Calculated properties

Crystal, Symmetry, Case, Theory, Remark, Result
TaMo2Si4, Amm2, -, r2SCAN meta-GGA, -, mean separation ⟨d⟩ between tantalum and its 10 closest neighbors 2.681 Å
ScInS2 (scandium indium sulfide), P63/mmc, "(11-20) face, film 7.3 angstroms in thickness", HSEsol, -, theoretical lowest direct bandgap 2.035 eV
intermetallic Fe8Pt4NiPd, Amm2, -, r2SCAN-L, -, magnetization M 1.66 Bohr magnetons per atom
perovskite LiNiH3, -, "neutral B_i, 40 atoms per supercell", DFT (PBEsol), -, density of states within about 0.4 eV of the Fermi energy 0.142 states/eV per atom
TaVMo2S6Se2, Pm, -, r2SCAN+D3(BJ), -, average volume per atom 18.8 Å^3/atom
KIrS2 (potassium iridium sulfide), P-3m1, "(11-20) face, film 7.3 angstroms in thickness", MS-PBEl, doubtful: it includes the strain energy of another functional's geometry, E_surf 0.75 J/m²
Mn2Cr3AlSe8 (manganese chromium aluminum selenide), R-3m, "S_Se (next to 3 Cr and 1 Mn), 1 in every 16 substituted", HSE12, -, theoretical widest DOS gap near the Fermi level EF 1.488 eV; theoretical E_LUMO − E_HOMO 1.488 eV; total magnetic moment per cell 38 Bohr magnetons; largest local magnetic moment (spin contribution) 4.547 Bohr magnetons
MgCuInTe3 (magnesium copper indium telluride), Cm, -, HSE06 hybrid DFT, -, theoretical widest DOS gap near the Fermi level EF 1.369 eV; theoretical E_LUMO − E_HOMO 1.369 eV